First-principles data

a free-standing (011) film of 5 cation layers cut from antipolar orthorhombic (Pbca) HfO2, indexed on a 10.0 × 5.2 × 5.0 Å cell, bare by r2SCAN+rVV10 (remark: not checked against measurements; it may have no barrier to the lower form; only metastable) -> surface stress along the 7.25 Å cell edge (tensile positive) 7.01 N/m, surface stress f_⊥ (perpendicular to the 7.25 Å cell edge, positive for tension) 0.79 N/m, shear surface stress along the 7.25 Å cell edge (absolute value) 0.01 N/m